First-principles data

With r2SCAN+rVV10, we obtain for Al2Ru2CaB (P4/mmm) a principal component of the electric field gradient at the calcium nucleus of -2.46 10²¹ V/m², a Ca quadrupolar asymmetry parameter ηQ of 0.00, a frequency of the highest ⁴³Ca NQR transition of 0.52 MHz and a CQ(⁴³Ca) of 2.43 MHz.